First-principles data

According to a collision-limit estimate on ωB97M-V//PBE0-D3(BJ), the gas-phase reaction LaCp2(CF3) → LaCp2 + CF3 (remark: not checked against measurements) has an upper-limit estimate of log10(k_∞ / s⁻¹) at T = 200 °C of -21.6, an upper-limit estimate of log10(k_∞ / s⁻¹) at T = 300 °C of -14.7 and an upper-limit estimate of log10(k_∞ / s⁻¹) at T = 400 °C of -9.8.

At the a collision-limit estimate on ωB97M(2)//PBE0-D3(BJ) level, the gas-phase reaction WOCl4(NH3) → WOCl4 + NH3 (remark: not checked against measurements) shows an upper-limit estimate of log10(k_∞ / s⁻¹) at T = 200 °C of 5.8, an upper-limit estimate of log10(k_∞ / s⁻¹) at T = 300 °C of 7.6 and an upper-limit estimate of log10(k_∞ / s⁻¹) at T = 400 °C of 8.9.

At the a collision-limit estimate on ωB97M(2)//PBE0-D3(BJ) level, the gas-phase reaction Hf(vinyl)4 → Hf(vinyl)3 + vinyl (remark: not checked against measurements) shows an upper-limit estimate of log10(k_∞ / s⁻¹) at T = 200 °C of -20.1, an upper-limit estimate of log10(k_∞ / s⁻¹) at T = 300 °C of -13.2 and an upper-limit estimate of log10(k_∞ / s⁻¹) at T = 400 °C of -8.4.

According to a collision-limit estimate on PBE0-D3(BJ), the gas-phase reaction Ti(MeCp)H3 → Ti(MeCp)H2 + H (remark: not checked against measurements) has an upper-limit estimate of log10(k_∞ / s⁻¹) at T = 200 °C of -7.5, an upper-limit estimate of log10(k_∞ / s⁻¹) at T = 300 °C of -3.1 and an upper-limit estimate of log10(k_∞ / s⁻¹) at T = 400 °C of 0.0.

According to a collision-limit estimate on ωB97M(2)//PBE0-D3(BJ), the gas-phase reaction BMe2Et → BMeEt + Me (remark: not checked against measurements) has an upper-limit estimate of log10(k_∞ / s⁻¹) at T = 200 °C of -29.3, an upper-limit estimate of log10(k_∞ / s⁻¹) at T = 300 °C of -20.9 and an upper-limit estimate of log10(k_∞ / s⁻¹) at T = 400 °C of -15.0.

At the a collision-limit estimate on PBE0-D3(BJ) level, the gas-phase reaction Ge(NHMe)4 → Ge(NHMe)3 + NHMe (remark: not checked against measurements) shows an upper-limit estimate of log10(k_∞ / s⁻¹) at T = 200 °C of -14.9, an upper-limit estimate of log10(k_∞ / s⁻¹) at T = 300 °C of -8.9 and an upper-limit estimate of log10(k_∞ / s⁻¹) at T = 400 °C of -4.6.

According to a collision-limit estimate on r²SCAN-D4//PBE0-D3(BJ), the gas-phase reaction AsMe2(OiPr) → AsMe2 + OiPr (remark: not checked against measurements) has an upper-limit estimate of log10(k_∞ / s⁻¹) at T = 200 °C of -12.0, an upper-limit estimate of log10(k_∞ / s⁻¹) at T = 300 °C of -6.6 and an upper-limit estimate of log10(k_∞ / s⁻¹) at T = 400 °C of -2.7.

According to a collision-limit estimate on CCSD(T)//PBE0-D3(BJ), the gas-phase reaction Fe(C2H4)(CO)4 → Fe(CO)4 + C2H4 (remark: not checked against measurements; a ground state's spin is unsure; a large T1 diagnostic) has an upper-limit estimate of log10(k_∞ / s⁻¹) at T = 200 °C of 2.1, an upper-limit estimate of log10(k_∞ / s⁻¹) at T = 300 °C of 5.2 and an upper-limit estimate of log10(k_∞ / s⁻¹) at T = 400 °C of 7.3.

According to a collision-limit estimate on ωB97M-V//PBE0-D3(BJ), the gas-phase reaction ReCp(CO)2(py) → ReCp(CO)(py) + CO (py: pyridine) (remark: not checked against measurements; a ground state's spin is unsure) has an upper-limit estimate of log10(k_∞ / s⁻¹) at T = 200 °C of -11.2, an upper-limit estimate of log10(k_∞ / s⁻¹) at T = 300 °C of -6.0 and an upper-limit estimate of log10(k_∞ / s⁻¹) at T = 400 °C of -2.4.

At the a collision-limit estimate on ωB97M-V//PBE0-D3(BJ) level, the gas-phase reaction NiCl2 → NiCl + Cl (remark: not checked against measurements) shows an upper-limit estimate of log10(k_∞ / s⁻¹) at T = 200 °C of -23.3, an upper-limit estimate of log10(k_∞ / s⁻¹) at T = 300 °C of -16.4 and an upper-limit estimate of log10(k_∞ / s⁻¹) at T = 400 °C of -11.5.

According to a collision-limit estimate on CCSD(T)//PBE0-D3(BJ), the gas-phase reaction SiH3(NEtMe) → SiH3 + NEtMe (remark: not checked against measurements) has an upper-limit estimate of log10(k_∞ / s⁻¹) at T = 200 °C of -22.3, an upper-limit estimate of log10(k_∞ / s⁻¹) at T = 300 °C of -15.2 and an upper-limit estimate of log10(k_∞ / s⁻¹) at T = 400 °C of -10.2.

According to a collision-limit estimate on r²SCAN-D4//PBE0-D3(BJ), the gas-phase reaction Ge(OH) → Ge + OH (remark: not checked against measurements) has an upper-limit estimate of log10(k_∞ / s⁻¹) at T = 200 °C of -29.6, an upper-limit estimate of log10(k_∞ / s⁻¹) at T = 300 °C of -21.7 and an upper-limit estimate of log10(k_∞ / s⁻¹) at T = 400 °C of -16.2.

At the a collision-limit estimate on CCSD(T)//PBE0-D3(BJ) level, the gas-phase reaction SiH2Cl2 → SiHCl2 + H (remark: not checked against measurements) shows an upper-limit estimate of log10(k_∞ / s⁻¹) at T = 200 °C of -25.4, an upper-limit estimate of log10(k_∞ / s⁻¹) at T = 300 °C of -18.0 and an upper-limit estimate of log10(k_∞ / s⁻¹) at T = 400 °C of -12.8.

At the a collision-limit estimate on r²SCAN-D4//PBE0-D3(BJ) level, the gas-phase reaction Ru(CO)4 → Ru(CO)3 + CO (remark: not checked against measurements) shows an upper-limit estimate of log10(k_∞ / s⁻¹) at T = 200 °C of -1.7, an upper-limit estimate of log10(k_∞ / s⁻¹) at T = 300 °C of 1.8 and an upper-limit estimate of log10(k_∞ / s⁻¹) at T = 400 °C of 4.2.

According to a collision-limit estimate on r²SCAN-D4//PBE0-D3(BJ), the gas-phase reaction Sn(iPr)(NMe2)3 → Sn(NMe2)3 + iPr (remark: not checked against measurements) has an upper-limit estimate of log10(k_∞ / s⁻¹) at T = 200 °C of 1.0, an upper-limit estimate of log10(k_∞ / s⁻¹) at T = 300 °C of 4.4 and an upper-limit estimate of log10(k_∞ / s⁻¹) at T = 400 °C of 6.8.

According to a collision-limit estimate on CCSD(T)//PBE0-D3(BJ), the gas-phase reaction NbF5(NCMe) → NbF5 + MeCN (NCMe: acetonitrile) (remark: not checked against measurements) has an upper-limit estimate of log10(k_∞ / s⁻¹) at T = 200 °C of 8.2, an upper-limit estimate of log10(k_∞ / s⁻¹) at T = 300 °C of 9.8 and an upper-limit estimate of log10(k_∞ / s⁻¹) at T = 400 °C of 11.0.

At the a collision-limit estimate on PBE0-D3(BJ) level, the gas-phase reaction LaCp3(NHMe2) → LaCp3 + HNMe2 (remark: not checked against measurements) shows an upper-limit estimate of log10(k_∞ / s⁻¹) at T = 200 °C of 9.7, an upper-limit estimate of log10(k_∞ / s⁻¹) at T = 300 °C of 11.2 and an upper-limit estimate of log10(k_∞ / s⁻¹) at T = 400 °C of 12.2.

According to a collision-limit estimate on r²SCAN-D4//PBE0-D3(BJ), the gas-phase reaction Cu(hfac)2(PH3) → Cu(hfac)2 + PH3 (hfac: hexafluoroacetylacetonato) (remark: not checked against measurements) has an upper-limit estimate of log10(k_∞ / s⁻¹) at T = 200 °C of 12.8.

At the a collision-limit estimate on r²SCAN-D4//PBE0-D3(BJ) level, the gas-phase reaction TiCp(OiPr)3 → TiCp(OiPr)2 + OiPr (remark: not checked against measurements) shows an upper-limit estimate of log10(k_∞ / s⁻¹) at T = 200 °C of -20.3, an upper-limit estimate of log10(k_∞ / s⁻¹) at T = 300 °C of -13.2 and an upper-limit estimate of log10(k_∞ / s⁻¹) at T = 400 °C of -8.3.

According to a collision-limit estimate on ωB97M-V//PBE0-D3(BJ), the gas-phase reaction Mn(MeCp)(CO)3 → Mn(CO)3 + MeCp (remark: not checked against measurements; unsure, as CCSD(T) disagrees; a ground state's spin is unsure) has an upper-limit estimate of log10(k_∞ / s⁻¹) at T = 200 °C of -27.3, an upper-limit estimate of log10(k_∞ / s⁻¹) at T = 300 °C of -18.6 and an upper-limit estimate of log10(k_∞ / s⁻¹) at T = 400 °C of -12.5.

According to a collision-limit estimate on r²SCAN-D4//PBE0-D3(BJ), the gas-phase reaction B(OH) → B + OH (remark: not checked against measurements) has an upper-limit estimate of log10(k_∞ / s⁻¹) at T = 200 °C of -54.9, an upper-limit estimate of log10(k_∞ / s⁻¹) at T = 300 °C of -42.5 and an upper-limit estimate of log10(k_∞ / s⁻¹) at T = 400 °C of -33.8.

At the a collision-limit estimate on PBE0-D3(BJ) level, the gas-phase reaction SiF → Si + F (remark: not checked against measurements) shows an upper-limit estimate of log10(k_∞ / s⁻¹) at T = 200 °C of -48.2, an upper-limit estimate of log10(k_∞ / s⁻¹) at T = 300 °C of -37.1 and an upper-limit estimate of log10(k_∞ / s⁻¹) at T = 400 °C of -29.3.

At the a collision-limit estimate on r²SCAN-D4//PBE0-D3(BJ) level, the gas-phase reaction Bi(NHMe)3 → Bi(NHMe)2 + NHMe (remark: not checked against measurements) shows an upper-limit estimate of log10(k_∞ / s⁻¹) at T = 200 °C of -2.4, an upper-limit estimate of log10(k_∞ / s⁻¹) at T = 300 °C of 1.3 and an upper-limit estimate of log10(k_∞ / s⁻¹) at T = 400 °C of 4.0.

At the a collision-limit estimate on CCSD(T)//PBE0-D3(BJ) level, the gas-phase reaction InCl2(NSi2H6) → InCl2 + NSi2H6 (NSi2H6: disilylamido) (remark: not checked against measurements) shows an upper-limit estimate of log10(k_∞ / s⁻¹) at T = 200 °C of -16.2, an upper-limit estimate of log10(k_∞ / s⁻¹) at T = 300 °C of -10.0 and an upper-limit estimate of log10(k_∞ / s⁻¹) at T = 400 °C of -5.6.

At the a collision-limit estimate on ωB97M(2)//PBE0-D3(BJ) level, the gas-phase reaction WCl3(NMe2)3 → WCl3(NMe2)2 + NMe2 (remark: not checked against measurements) shows an upper-limit estimate of log10(k_∞ / s⁻¹) at T = 200 °C of -4.3, an upper-limit estimate of log10(k_∞ / s⁻¹) at T = 300 °C of 0.0 and an upper-limit estimate of log10(k_∞ / s⁻¹) at T = 400 °C of 3.0.

At the a collision-limit estimate on r²SCAN-D4//PBE0-D3(BJ) level, the gas-phase reaction GaF3(C2H4) → GaF3 + C2H4 (remark: not checked against measurements) shows an upper-limit estimate of log10(k_∞ / s⁻¹) at T = 200 °C of 8.4, an upper-limit estimate of log10(k_∞ / s⁻¹) at T = 300 °C of 9.8 and an upper-limit estimate of log10(k_∞ / s⁻¹) at T = 400 °C of 10.8.

According to a collision-limit estimate on PBE0-D3(BJ), the gas-phase reaction S(OiPr)2 → S(OiPr) + OiPr (remark: not checked against measurements) has an upper-limit estimate of log10(k_∞ / s⁻¹) at T = 200 °C of -7.9, an upper-limit estimate of log10(k_∞ / s⁻¹) at T = 300 °C of -2.9 and an upper-limit estimate of log10(k_∞ / s⁻¹) at T = 400 °C of 0.6.

At the a collision-limit estimate on r²SCAN-D4//PBE0-D3(BJ) level, the gas-phase reaction MoO2Cl2(SMe2) → MoO2Cl2 + Me2S (remark: not checked against measurements) shows an upper-limit estimate of log10(k_∞ / s⁻¹) at T = 200 °C of 12.0 and an upper-limit estimate of log10(k_∞ / s⁻¹) at T = 300 °C of 13.1.

According to a collision-limit estimate on ωB97M-V//PBE0-D3(BJ), the gas-phase reaction Zn(thd)2 → Zn(thd) + thd (thd: 2,2,6,6-tetramethyl-3,5-heptanedionato) (remark: not checked against measurements) has an upper-limit estimate of log10(k_∞ / s⁻¹) at T = 200 °C of -24.8, an upper-limit estimate of log10(k_∞ / s⁻¹) at T = 300 °C of -16.6 and an upper-limit estimate of log10(k_∞ / s⁻¹) at T = 400 °C of -10.8.

According to a collision-limit estimate on r²SCAN-D4//PBE0-D3(BJ), the gas-phase reaction GeH3Me → GeH3 + Me (remark: not checked against measurements) has an upper-limit estimate of log10(k_∞ / s⁻¹) at T = 200 °C of -15.2, an upper-limit estimate of log10(k_∞ / s⁻¹) at T = 300 °C of -9.4 and an upper-limit estimate of log10(k_∞ / s⁻¹) at T = 400 °C of -5.3.

At the a collision-limit estimate on CCSD(T)//PBE0-D3(BJ) level, the gas-phase reaction Mo(O)H4 → Mo(O)H3 + H (remark: not checked against measurements; a structure keeps a stray imaginary mode) shows an upper-limit estimate of log10(k_∞ / s⁻¹) at T = 200 °C of -11.6, an upper-limit estimate of log10(k_∞ / s⁻¹) at T = 300 °C of -6.5 and an upper-limit estimate of log10(k_∞ / s⁻¹) at T = 400 °C of -3.0.

According to a collision-limit estimate on CCSD(T)//PBE0-D3(BJ), the gas-phase reaction TiCl3(hfac) → TiCl3 + hfac (hfac: hexafluoroacetylacetonato) (remark: not checked against measurements) has an upper-limit estimate of log10(k_∞ / s⁻¹) at T = 200 °C of -20.4, an upper-limit estimate of log10(k_∞ / s⁻¹) at T = 300 °C of -13.2 and an upper-limit estimate of log10(k_∞ / s⁻¹) at T = 400 °C of -8.2.